Simulation summary

We ran RPBE//rev-vdW-DF2 on the reaction IrCp(CO)2* → Ir(CO)2* + (Cp)* on Ir(111) precovered with 7.4 O per nm² (lateral cell area: 1.61 nm²) (remark: the barrier may be far too high, as the path may not begin at the reactant's lowest pose; DFT didn't follow the whole path; it binds differently on the clean surface) and found that its change in transition-state energy from the clean surface, with both energies relative to the gas is 2.33 eV. We ran r2SCAN+rVV10//rev-vdW-DF2 on the reaction Rh(CH3C(O)CHC(CH2)O)(acac)2* → Rh(acac)2* + CH3C(O)CHC(CH2)O* on Rh(111) precovered with 23.5 B per nm² (1.57 nm² cell, acac: acetylacetonate) (remark: the same calculation in rev-vdW-DF2 missed its lab check on clean surfaces' barriers; the layer has a lower arrangement that the search missed; the surface itself rearranges; the energy of spin polarization is rev-vdW-DF2's; counts from the reactant's rearranged layer; the search may have missed a lower arrangement of the layer; the slab's lower magnetic state isn't used; it binds differently on the clean surface; the clean surface's cell may differ in width) and found that its change in transition-state energy from the clean surface, with both energies relative to the gas is -0.57 eV. We ran optB88-vdW//rev-vdW-DF2 on the dissociation of Ru(acac)3* into Ru(acac)2* and acac* on Ru(10-15) with 5.9 preadsorbed Al atoms per nm² (1.69 nm² cell, acac: acetylacetonate) (remark: the same calculation in rev-vdW-DF2 missed its lab check on clean surfaces' barriers; a lower path, on which other bonds change too, may exist; the clean surface was searched harder than the layer; it binds differently on the clean surface) and found that its change in transition-state energy from the clean surface, with both energies relative to the gas is 3.39 eV. We ran rev-vdW-DF2 on the reaction Ni(CH2CHCH2)2* → Ni(CH2CHCH2)* + CH2CHCH2* on Ni-terminated δ-Ni2Si(100) (axes b < a < c) precovered with 5.7 Cl per nm² (1.05 nm² cell) (remark: this method missed its lab check on clean surfaces' barriers; the saddle has no imaginary mode on a rigid slab; close to its periodic image, so may depend on the cell's size; it binds differently on the clean surface) and found that its change in transition-state energy from the clean surface, with both energies relative to the gas is 1.52 eV. We ran r2SCAN+rVV10//rev-vdW-DF2 on the reaction WCl6(a) + H(a) → WCl5(a) + HCl(a) on Si-terminated (112) tetragonal WSi2 precovered to 7.2 H per nm² (lateral cell area: 1.24 nm²) (remark: the same calculation in rev-vdW-DF2 missed its lab check on clean surfaces' barriers; the layer rearranges into a higher form than its reference, and a lower one may exist; the clean surface's value is doubtful) and found that its change in transition-state energy from the clean surface, with both energies relative to the gas is 1.50 eV. When SiH(CH3)3(a) → Si(CH3)3(a) + H(a) on the Mo(110) surface with a preadsorbed oxygen density of 10.7 atoms/nm² (lateral cell area: 1.12 nm²) is calculated with rev-vdW-DF2 (remark: this method missed its lab check on clean surfaces' barriers; the layer has a lower arrangement that the search missed; the barrier may be too high, as the path starts above the reactants' lowest state; the saddle has no imaginary mode on a rigid slab; the clean surface's value is doubtful; it binds differently on the clean surface), the change in transition-state energy from the clean surface, with both energies relative to the gas is -0.02 eV. We ran rev-vdW-DF2 on the reaction Ti(C6H6)2* → Ti(cyclo[CCHCHCHCHCH])(C6H6)* + H* on Si-terminated C54-TiSi2(111) precovered with 1.7 C6H6 per nm² (lateral cell area: 1.82 nm²) (remark: this method missed its lab check on clean surfaces' barriers; the barrier may be too low, as DFT didn't follow the whole path; it binds differently on the clean surface) and found that its change in transition-state energy from the clean surface, with both energies relative to the gas is -0.16 eV. We ran r2SCAN+rVV10//rev-vdW-DF2 on the surface reaction SiH3Cl* → SiH3* + Cl* on silicon-terminated CoSi2(111) precovered with 0.7 iPr-dad/nm² (1.49 nm² cell, iPr-dad: 1,4-diisopropyl-1,4-diazabutadiene) (remark: the same calculation in rev-vdW-DF2 missed its lab check on clean surfaces' barriers; the clean surface's cell may differ in width; it binds differently on the clean surface) and found that its change in transition-state energy from the clean surface, with both energies relative to the gas is -0.01 eV. When F loss from AlF3* to give AlF2* and F* on the Al-terminated (110) facet of Al3Ta already carrying 8.6 C adatoms per nm² (lateral cell area: 1.4 nm²) is calculated with r2SCAN+rVV10//rev-vdW-DF2 (remark: the same calculation in rev-vdW-DF2 missed its lab check on clean surfaces' barriers; the layer has a lower arrangement that the search missed; the surface itself rearranges; counts from the reactant's rearranged layer; the top may be too high, as its layer is in a higher form than the reactant's; may include a further rebuilding of the surface; it binds differently on the clean surface), the change in transition-state energy from the clean surface, with both energies relative to the gas is -1.11 eV. We ran RPBE//rev-vdW-DF2 on the SiH3CH3* → CH3* + SiH3* step on a mixed Ni/Si-terminated NiSi(111) slab carrying 1.9 co-adsorbed acac per nm² (1.54 nm² cell, acac: acetylacetonate) (remark: the clean surface was searched harder than the layer; only an estimate, as no saddle converged; the clean surface's cell may differ in width; it binds differently on the clean surface) and found that its change in transition-state energy from the clean surface, with both energies relative to the gas is 0.35 eV. When Si2Cl6(ads) → SiCl2SiCl3(ads) + Cl(ads) on MoSi2(112) (tetragonal, Si termination, Br precoverage 4.8 nm⁻²) (lateral cell area: 1.24 nm²) is calculated with rev-vdW-DF2 (remark: this method missed its lab check on clean surfaces' barriers; the surface itself rearranges; the layer rearranges into a higher form than its reference, and a lower one may exist; the saddle is mainly another motion than the bond's breaking; the clean surface's value is doubtful), the change in transition-state energy from the clean surface, with both energies relative to the gas is 1.52 eV. We ran r2SCAN+rVV10//rev-vdW-DF2 on HCl(ad) → Cl(ad) + H(ad) on the Si-terminated NbSi2(10-12) slab pre-dosed with 3.9 SiCl per nm² (lateral cell area: 1.53 nm²) (remark: the same calculation in rev-vdW-DF2 missed its lab check on clean surfaces' barriers; the clean surface's value is doubtful) and found that its change in transition-state energy from the clean surface, with both energies relative to the gas is 0.17 eV. We ran rev-vdW-DF2 on the elementary step MoI4* → MoI3* + I* on Mo3Si(110) (Si termination) with N(CH3)2 pre-adsorbed at 3.7 per nm² (lateral cell area: 1.35 nm²) (remark: this method missed its lab check on clean surfaces' barriers; the barrier may be too high, as the path starts above the reactants' lowest state; the layer rearranges into a higher form than its reference, and a lower one may exist; the search may have missed a lower arrangement of the layer) and found that its change in transition-state energy from the clean surface, with both energies relative to the gas is 3.16 eV. We ran RPBE//rev-vdW-DF2 on the reaction Rh(CH2CHCH2)* → Rh* + CH2CHCH2* on Si-terminated MnP-type RhSi(011) (axes b < a < c) precovered with 15.2 Si per nm² (1.58 nm² cell) (remark: the saddle has no imaginary mode on a rigid slab; the surface itself rearranges; the clean surface's value is doubtful) and found that its change in transition-state energy from the clean surface, with both energies relative to the gas is -1.42 eV. We ran r2SCAN+rVV10//rev-vdW-DF2 on the reaction Al(N(CH3)2)3* → Al(N(CH3)2)2* + N(CH3)2* on Al-terminated θ-CuAl2(001) precovered with 8.2 Cl per nm² (lateral cell area: 1.83 nm²) (remark: the same calculation in rev-vdW-DF2 missed its lab check on clean surfaces' barriers; the surface itself rearranges; the layer rearranges into a higher form than its reference, and a lower one may exist; getting through the layer probably has a higher barrier; only an estimate, as no saddle converged; it binds differently on the clean surface) and found that its change in transition-state energy from the clean surface, with both energies relative to the gas is 2.34 eV. When the reaction Pt(CH3)3(Cp)* → Pt(CH3)3* + (Cp)* on Si-terminated PtSi(011) (axes b < a < c) precovered with 15.8 Si per nm² (lateral cell area: 1.58 nm²) is calculated with optB88-vdW//rev-vdW-DF2 (remark: the same calculation in rev-vdW-DF2 missed its lab check on clean surfaces' barriers; the search may have missed a lower arrangement of the layer; the clean surface's value is doubtful; DFT didn't follow the whole path; it binds differently on the clean surface), the change in transition-state energy from the clean surface, with both energies relative to the gas is -0.19 eV.